First-principles data

r²SCAN predicts that Cl on the Si site at the (101) twin boundary in C54 TiSi2 (most stable site, one solute atom per 0.80 nm², with a the shortest axis and c the longest) has a shortest Cl–Ti interatomic distance involving the solute of 2.47 Å, a shortest Cl–Si interatomic distance involving the solute of 2.74 Å, a QTAIM charge of the Cl solute of -0.85 e and a site volume of the Cl solute from Voronoi tessellation of 14.6 Å^3.